Simulation summary

At the HSE06 on r²SCAN geometries level, Be_In at the (111) CTB in cubic indium arsenide in F-43m (a rotation twin, charge -1) (remark: not checked against measurements) shows a dopant segregation energy at the site closest to the fault plane, taken from the side of the polar fault with the lower dopant energy, negative values meaning segregation is favored of 0.035 eV and a dopant segregation energy at the most favorable site near the fault, taken from the side of the polar fault with the lower dopant energy, negative values meaning segregation is favored of 0.001 eV.